formula  space group  system  functional  remark  result
RuNiAl12  Amm2  neutral Al vacancy (next to 9 Al and 2 Ni), 28-atom cell, from the pure elements  r2SCAN-L  doubtful: it includes the strain energy of another functional's geometry  E_form 0.08 eV
GaRhSb  F-43m  neutral antisite gallium on the antimony sublattice, supercell size: 24 atoms  r2SCAN  -  electronic density of states near the Fermi level (within about 0.4 eV) 0.434 states/eV per atom
S2SeY4(10-11) surface  R-3m  6.6-Å-thick slab  r2SCAN  -  E_surf 1.14 J/m²
CuHf2Si4(001) surface  Cmcm  3.6-Å-thick slab  PET-OMAD-S (machine-learned potential)  -  E_surf 1.86 J/m²
RhPdCuIn  F-43m  -  PBEsol  -  bulk modulus K 178 GPa
Ba2TiMoO6  I4/mmm  neutral B interstitial, 30-atom cell, from the pure elements  PBEsol  -  E_form 6.29 eV
O2Pb  Pnma  hafnium incorporated on the lead sublattice, 1 out of 8  MS0  doubtful: it includes the strain energy of another functional's geometry  substitution energy E_sub -8.33 eV
Ca2PtO4  Pbam  -  HSE06  -  a-axis length 5.719 Å; cell parameter along the b axis 9.544 Å; unit-cell edge length c 3.205 Å; theoretical density 6.441 g/cm³; ⟨d_NN⟩ 2.108 Å; minimum distance between any two atoms 2.017 Å